DFT results

r²SCAN+rVV10 gives the reaction O-H* + MoO2Cl2 → O-MoOCl2(OH)* on amorphous HfO2 film surface with an areal OH density of 6.7/nm² (surface cell area 1.19 nm²) (remark: one patch of a glass that a learned potential made) a H-O distance at the transition state (a bond that the reaction forms) of 1.16 Å, a Mo-O distance at the transition state (a bond that the reaction forms) of 1.83 Å, a O-H distance at the transition state (a bond that the reaction breaks) of 1.25 Å and a lower bound on the transition state's imaginary frequency of 359 cm-1.

DFT-r2SCAN gives the threading dislocation with b = 1/3⟨11-23⟩ (mixed type) in zinc oxide (ZnO) (space group P6_3mc) (Burgers vector 1/3⟨11-23⟩, line along [0001], glide plane (1-100), core structure: 5/7 ring, dipole array with cores 18 Å apart) (remark: not checked against measurements) a shortest Zn-O bond (at the core) of 1.90 Å and a longest Zn-O bond (at the core) of 2.09 Å.

LAK on r²SCAN geometries gives an O atom (bonded to 1 In, 2 Ga and 1 Zn at 1.86 to 2.24 Å) in amorphous mixed oxide of indium, gallium and zinc in the atomic proportions 2:1:2 (pristine, quenched model 2) (remark: such values missed their lab check; a learned potential made the glass) a quadrupole coupling C_Q of ¹⁷O of -3.21 MHz.

transition-state theory on rev-vdW-DF2//r²SCAN+rVV10 gives the reaction [C2F3O2]* + Ru(tmm)(CO)3 → [C2F3O2]Ru(tmm)(CO)2* + CO (Ru(tmm)(CO)3 = tricarbonyl(trimethylenemethane)ruthenium) at a full inhibitor layer of CF3COOH (bound by CF3COOH + NH2* → C2O2F3* + NH3; 3.4 per nm²), less one molecule per cell, on a-Si3N4 with an areal density of 4.3 per nm² for NH2 and 4.3 per nm² for NH (1.16 nm² slab cell, gas phase at 10 Pa) (remark: not checked against measurements; an unconfirmed saddle; its edge-sharing tetrahedra may be unusually reactive; one patch of a glass that a learned potential made; the slab has a lower form; with estimated vibrations) a log10 of the rate constant of the reaction from the adsorbed state in s⁻¹ (250 °C) of -4.2.

RPBE//rev-vdW-DF2 predicts that the surface dissociation step CH3CHCH* + * → CH2CHCH* + H* on Ni/Si-terminated NiSi(111) (remark: not checked against measurements) has a reaction energy (each species adsorbed separately) of 0.18 eV.

RPBE//rev-vdW-DF2 predicts that the Si2H6_ads → SiH3SiH2_ads + H_ads step on the Ru/Si-terminated surface of CsCl-type RuSi(110) (remark: an adsorbate has partly split; it probably has a faster way to split) has an activation barrier from the adsorbed reactant of 0.57 eV.

r²SCAN+rVV10//rev-vdW-DF2 gives Co(iPr-dad) adsorbed on Si-terminated CoSi2(111) (iPr-dad: 1,4-diisopropyl-1,4-diazabutadiene) (remark: the same calculation in rev-vdW-DF2 missed its lab check) a formation energy (against Co(s), CH4(g), NH3(g) and H2(g)) of 6.34 eV.

DD-r²SCAN predicts that substitutional Pt on the Hf site in HZO (HfZrO4) (space group Pc) (overall spin moment 1 μB when the defect charge is -3, 0 μB when it is -4) (remark: it has rearranged away from the named sites; one charge is never the lowest (negative U); such values missed their lab check) has a relaxation energy (charge -3, from the geometry of charge -4) of 1.57 eV and a relaxation energy (charge -4, from the geometry of charge -3) of 1.59 eV.

LAK on r²SCAN geometries predicts that a Zn atom (bonded to 4 O; 3.55 Å from the defect) at an O vacancy holding one H (charge +1; as H on metal; the missing O was bonded to 1 In, 1 Ga and 1 Zn; nearest metals Ga at 1.8 Å, In at 2.1 Å, Zn at 2.5 Å, Ga at 2.8 Å and Zn at 3.4 Å) in amorphous mixed oxide of indium, gallium and zinc in the atomic proportions 1:2:1 (remark: such values missed their lab check; a learned potential made the glass) has a quadrupole coupling C_Q of ⁶⁷Zn of 29.4 MHz.

r²SCAN+SOC predicts that AlBaGe (space group P-6m2) (structure optimized with r2SCAN) (remark: the lattice has imaginary phonons at 295 K in one or more functionals) has a mean Fermi velocity of 5.34 ×10⁵ m/s.

DFT-r2SCAN predicts that β-gallium oxide (space group C2/m) (gallium lattice site with octahedral coordination) has a distance from Ga to O (the 3 nearest O) of 1.95 Å, a stretching force constant between Ga and O (the 3 nearest O) of 6.1 eV/Å², a distance from Ga to O (the 4th nearest O) of 2.01 Å, a stretching force constant between Ga and O (the 4th nearest O) of 3.3 eV/Å², a distance from Ga to O (the 5th to 6th nearest O) of 2.08 Å and a stretching force constant between Ga and O (the 5th to 6th nearest O) of 1.2 eV/Å².

transition-state theory on optB88-vdW//r²SCAN+rVV10 gives phenol adsorbed on methylated a-SiO2 (SiOCH model) with 2.8 Si-CH3 and 1.4 OH per nm² (surface cell area 1.45 nm²) (remark: not checked against measurements; one patch of a glass that a learned potential made; the slab may have a lower form) a Arrhenius activation energy of molecular desorption (250 °C) of 0.91 eV, a log10 of the rate constant of molecular desorption in s⁻¹ (150 °C) of 6.6, a log10 of the rate constant of molecular desorption in s⁻¹ (250 °C) of 8.7, a log10 of the rate constant of molecular desorption in s⁻¹ (350 °C) of 10.1 and a log10 of the rate constant of molecular desorption in s⁻¹ (450 °C) of 11.1.

r²SCAN+rVV10 predicts that a free-standing (100) slab of polar orthorhombic (Pca21) ZrO2 with 6 cation layers (c as the polar axis, adsorbate-free 1×2 supercell of area 51 Å² containing 2 Gd_Zr and 1 V_O, dopants in the second cation layer from the surface) (remark: not checked against measurements; the doped film is only metastable; the k-mesh can miss a band edge; 4f levels left out) has an ionisation energy (face near the dopants) of 7.18 eV, an ionisation energy (far face) of 7.58 eV, an electron affinity (face near the dopants) of 3.39 eV, an electron affinity (far face) of 3.79 eV and a calculated band gap (counting any surface states) of 3.78 eV.

LDA on r²SCAN+rVV10 geometries predicts that an m-ZrO2 (111) slab in vacuum (P21/c, 5 cation layers) (H2O coverage of 6 per 49 Å² on each side) (remark: not checked against measurements; some molecules are loosely bound and turn easily; sensitive to the arrangement of H) has a magnitude of the difference between its faces' vacuum levels of 0.01 eV.

r²SCAN+rVV10//rev-vdW-DF2 predicts that atomic O overlayer on Si-terminated TiSi2(111), Strukturbericht type C54 (supercell area of 1.36 nm²) (remark: not checked against measurements) has a mean formation energy per adsorbate (0.7 per nm², against O2(g)) of -3.60 eV.

RPBE//r²SCAN+rVV10 gives the reaction TiCl2* → TiCl* + Cl* (further dissociation; following TiCl4 → TiCl3* + Cl* and then TiCl3* → TiCl2* + Cl*; the grafted Ti is bonded to four Ru of the surface) on bare Ru(0001) surface (1.01 nm² supercell) (remark: not checked against measurements) a reaction energy of 0.78 eV and a reaction energy (to the product, at the best site found) of 0.41 eV.

transition-state theory on rev-vdW-DF2//r²SCAN+rVV10 gives the reaction 2 N (adatoms) → N2(g) (desorption of a group V dimer) at two adatoms in neighbouring hollows (bare N and bare N) on clean GaN(0001) with N adatoms, strained by +1.5% in its plane (not counting the cost of moving one adatom there from the 2×2 pattern, 1.08 nm² cell) (remark: not checked against measurements; a spin crossing wasn't calculated; its electronic state is in doubt) a log10 of the rate constant of crossing the barrier in s⁻¹ (700 °C) of 1.2, a log10 of the rate constant of crossing the barrier in s⁻¹ (900 °C) of 3.3 and a log10 of the rate constant of crossing the barrier in s⁻¹ (1100 °C) of 4.9.

transition-state theory with Eckart tunneling on PBE0-D3(BJ)//ωB97X-D3(BJ) gives the gas-phase protolysis Pt(MeCp)(CH3)3 + HI → Pt(CH3)3I + MeCpH (MeCpH: 1-methylcyclopentadiene) (remark: the same calculation in ωB97M-V missed its lab check on rates) a log10 of the rate constant in cm³ molecule⁻¹ s⁻¹ (100 °C, high-pressure limit) of -20.0, a log10 of the rate constant in cm³ molecule⁻¹ s⁻¹ (200 °C, high-pressure limit) of -18.8, a log10 of the rate constant in cm³ molecule⁻¹ s⁻¹ (300 °C, high-pressure limit) of -17.9 and a log10 of the rate constant in cm³ molecule⁻¹ s⁻¹ (400 °C, high-pressure limit) of -17.3.

r²SCAN on r²SCAN+rVV10 geometries predicts that the 4-cation-layer CeO2(110) slab (fluorite, Fm-3m) in vacuum (without adsorbed species) (remark: not checked against measurements) has a surface energy (mean of both faces) of 1.19 J/m2, an energy relative to the bulk cubic (fluorite, Fm-3m) phase of 770.7 meV per cation and a magnitude of the difference between its faces' vacuum levels of 0.00 eV.

LAK on r²SCAN geometries predicts that an O atom (bonded to 2 In, 1 Ga and 1 Zn; 3.91 Å from the defect) at interstitial H (charge +1; as a hydroxyl; nearest metals In at 2.6 Å, In at 2.6 Å, In at 3.0 Å, Ga at 3.0 Å and Zn at 3.3 Å) in amorphous InGaZnO4 of low density (4.75 g/cm³) (remark: such values missed their lab check; a learned potential made the glass) has a quadrupole coupling C_Q of ¹⁷O of -2.82 MHz.

DFT-r2SCAN predicts that substitutional Sn on the Al site in wurtzite aluminum nitride (space group P6_3mc) (net charge +1 e) has a Bader charge of N (mean over 3 atoms 2.0 Å from the defect's centre) of -2.12 e, a Bader charge of N (one atom 2.1 Å from the defect's centre) of -2.13 e, a Bader charge of N (one atom 3.0 Å from the defect's centre) of -2.39 e, a Bader charge of Al (mean over 3 atoms 3.1 Å from the defect's centre) of 2.40 e and a Bader charge of Al (mean over 7 atoms 3.2 Å from the defect's centre) of 2.40 e.

ωB97M-V//ωB97X-D3(BJ) predicts that gaseous RuOI2⁺ (doublet, cation of: diiodooxoruthenium) has an electronic energy of the quartet relative to the doublet of 0.29 eV.

ωB97X-D3(BJ) predicts that gaseous IrF6⁻ (triplet, anion of: iridium hexafluoride) has a zero-point energy of 0.367 eV, a lowest harmonic wavenumber of 189 cm-1 and a highest harmonic wavenumber of 685 cm-1.

DFT-r2SCAN predicts that Si at the Σ7 (321)[-111] symmetric tilt grain boundary in bcc Mo (substituting on the most compressed Mo site, one solute atom per 0.93 nm²) (remark: this method missed its lab check) has a segregation energy from a substitutional site in bulk Mo (negative if bound) of -1.01 eV.

r²SCAN-D4//ωB97X-D3(BJ) gives dissociative electron capture by gaseous POF2 to give POF⁻ and atomic fluorine (remark: not checked against measurements) a thermochemical threshold energy at 0 K of 2.62 eV.

HSE06-D3(BJ)//r²SCAN+rVV10 gives the reaction [C4H9S]* + MoCl5 → Cl* + [C4H9S]MoCl4 at a full inhibitor layer of butanethiol (bound by BuSH + OH* → C4H9S* + H2O; 3.1 per nm²) on amorphous Ta2O5 film surface with an areal OH density of 4.7/nm² (surface cell area 1.27 nm²) (remark: not checked against measurements; one patch of a glass that a learned potential made; other bonds change too; the separated products may be too high; the slab has a lower form) a reaction energy (from the separated reactants to the separated products) of -0.44 eV.

scalar-relativistic MP2 gives an isolated neutral Ca–Ta atom pair (lowest-energy electronic solution found, classical scattering integral over the repulsive part of the pair potential, energy as E_CM) (remark: not checked against measurements; less sure, as one determinant describes the pair poorly) a momentum-transfer cross section (at 100 eV) of 4.20 Å², a momentum-transfer cross section (at 300 eV) of 2.61 Å², a momentum-transfer cross section (at 1000 eV) of 1.44 Å² and a momentum-transfer cross section (at 3000 eV) of 0.753 Å².

HISS + transition-state theory with r²SCAN prefactors gives an O vacancy in amorphous In-Ga-Zn oxide (In:Ga:Zn = 2:1:1) (171-atom sample no. 2) (remark: a learned potential made the glass; not checked against measurements; corrected for the glass's own relaxation) an activation energy of the defect's diffusivity (charge +2, 100 to 400 °C) of 0.87 eV and a log10 of the diffusivity's Arrhenius prefactor in cm²/s (charge +2, 100 to 400 °C) of -2.0.

B2GP-PLYP-D3(BJ)//ωB97X-D3(BJ) predicts that the gas-phase dissociative electron attachment e⁻ + SnMe3(NEt2) → SnMe3 + NEt2⁻ (remark: not checked against measurements) has a thermochemical threshold energy at 0 K of 2.08 eV.

B2GP-PLYP-D3(BJ)//ωB97X-D3(BJ) gives gaseous Ge(NMe2) (name: (dimethylamido)germanium) (remark: not checked against measurements; a ground state's spin is unsure) an adiabatic electron affinity of 0.25 eV and an anion vertical detachment energy of 0.53 eV.

DFT-HSE06 gives Sn replacing Ga, plus added F, near the interface of an amorphous Al2O3 layer on amorphous InGaZnO4 (depth in a-InGaZnO4 = 0.6 Å, relative to interface 1) (remark: one site in one model; includes a wider rearrangement of the stack; not checked against measurements) a binding energy (positive if bound) relative to interstitial F 6.3 Å into the amorphous InGaZnO4 (Fermi level at the VBM of amorphous InGaZnO4) of -1.51 eV and a binding energy (positive if bound) relative to interstitial F 6.3 Å into the amorphous InGaZnO4 (Fermi level at the CBM of amorphous InGaZnO4) of -0.90 eV.

PBE0-D3(BJ)//ωB97X-D3(BJ) predicts that the gas-phase dissociation Si(CF3)Cl → SiCl + CF3 (remark: not checked against measurements) has a bond dissociation energy at 0 K of 2.74 eV.